Simulation summary

Crystal & Space group & Case & Method & Remark & Result \\
\hline
the third transition state in the aqueous cleavage of the Si-N bond of SiH2(NH2)-NHSiH3 (a cluster model of hydrogen-rich nitride or polysilazane) by HF & - & 3 further explicit waters, etchant at 1 mol/L, associative path; at this point: Si-N breaks & ωB97M-V/SMD//B3LYP-D4 & - & WBI of the Si–N bond to the leaving group 0.20; intrinsic atomic orbital (IAO) charge on the Si center 1.36 e; charge of the departing N atom in the intrinsic atomic orbital basis -0.98 e \\
TaLiO3 & R3c & LiNbO3 structure, under uniaxial tensile stress along [10-10] & PBEsol & the same calculation in r2SCAN missed its lab check & ideal tensile strength (ITS, first local maximum in true stress) 12.9 GPa \\
clean (2 × 1) Si(001) surface & - & band of the P-H stretch of PH2 bonded to Ge (one mode per cell) at the reacting site after the step PH3(g) → PH2* + H* (at the two atoms of one dimer (bare Ge and bare Ge)), in-plane cell area of 2.4 nm² & rev-vdW-DF2 & not checked against measurements; the product may have lower forms & infrared intensity per cell for polarization perpendicular to the surface 0.0 km/mol \\
the reaction CHCC* → CH* + C2* on Si-terminated TaSi2(10-12) & - & - & rev-vdW-DF2 & this method missed its lab check; the surface itself rearranges & E_a from the adsorbed reactant 1.44 eV \\
In-Zn-O in the amorphous phase (In:Zn at. ratio 5:1) & - & O atom (neighbours Zn at 1.98 Å (which has 4 O), In at 2.09 Å (6 O), In at 2.14 Å (4 O), In at 2.58 Å (5 O); 3.72 Å from the defect) at an O vacancy holding two H (charge 0; as two H on metals; the missing O was bonded to 4 In and 1 Zn; nearest metals Zn at 1.7 Å, In at 2.4 Å, In at 2.6 Å, In at 2.7 Å and In at 2.7 Å) & HSE06 on r2SCAN geometries & such values missed their lab check; a learned potential made the glass; the sign means little, as η is near 1 & C_Q(¹⁷O) 3.80 MHz; EFG tensor asymmetry 0.93 \\
monoclinic Hf0.5Zr0.5O2, space group P21/c, with Ge substituted on 6.25% of the cation sublattice & - & film constrained in plane to the (111) net of the polar phase, biaxially strained by +3%, own lowest-energy orientation, alloy modeled by one Hf15Zr15Ge2O64 SQS & r2SCAN+rVV10 & - & effective coordination of O atoms 3.3; average bond length of O 2.115 Å \\
interstitial F segregated to the RuAl(110)/3C-SiC(111) interface with Si termination of the SiC & - & minimum-energy interstitial site, 1 solute atom/1.64 nm², supercell matching 13:20 surface cells, rotation θ = 16.1°, ε(SiC) = 0.8%, -1.3% & r2SCAN & not checked against measurements; an idealized interface, with no sites tried inside the SiC; the host has moments that may be an artifact & energy change on segregation from an interstitial site in bulk RuAl (negative if energetically favourable) -3.12 eV \\
a shorted capacitor of polar (Pca21) Hf0.5Zr0.5O2 (001) between Mo(110) electrodes & - & 8 cation planes thick, ordered alloy, bcc Mo strained to fit the film, abrupt single-domain model, polarization counted from cubic fluorite, with 1/2 H added for each outermost cation at its top interface & PBEsol on r2SCAN+rVV10 geometries & not checked against measurements; such voltages were far off in lab checks, mostly with the wrong sign & built-in bias from the top-minus-bottom electron barrier difference at zero electric displacement 0.14 V \\
gas-phase dissociation GeEtCl → GeCl + C2H5 & - & - & ωB97M-V//ωB97X-D3(BJ) & not checked against measurements & dissociation energy at 0 K 2.53 eV \\
single Ga dopant replacing a host atom 3.0 Å under the Ru(10-10) surface & - & - & r2SCAN+rVV10 on rescaled rev-vdW-DF2 geometries & the same calculation in rev-vdW-DF2 missed its lab check on pure metals & substitutional incorporation energy (Ga source: gaseous GaH3 minus 3/2 H2, Ru sink: crystalline Ru) -1.53 eV; E_seg (vs. equivalent site 4.6 Å deep, negative when this site is preferred) 0.11 eV \\
In on Te's site in free-standing monolayer 2H-MoTe2 & - & - & r2SCAN+rVV10 + SOC & such values missed their lab check & charge-state transition level (+/0) referenced to the VBM -0.13 eV; donor ionization energy (+/0) 1.17 eV; vacuum-referenced (+1/0) charge transition level -5.07 eV; acceptor ionization energy (0/-) 0.67 eV; charge-state transition level (0/-) under the CBM 0.37 eV; vacuum-referenced (0/-1) charge transition level -4.28 eV \\
Al substituting for Ru in amorphous Ru50Ti50 & - & mean of the per-site values & r2SCAN & not checked against measurements; a learned potential made the glass; sites were chosen for an easy hop of the host's atom & E_bind to an adjacent Ru vacancy (> 0 for attraction) -0.20 eV; barrier to jump into a neighbouring Ru vacancy 0.47 eV \\